Computed values

Hf3Ru in Immm, orthorhombic / r²SCAN / g(EF) 0.82 per eV per atom